Computed values

a single Cu adatom on Cu(111) with Ru in a quarter of its top layer by RPBE (remark: not checked against measurements; the slab's magnetism may be an artefact; the added element's arrangement is assumed) -> E<sub>d</sub> (hopping, easiest direction) 0.165 eV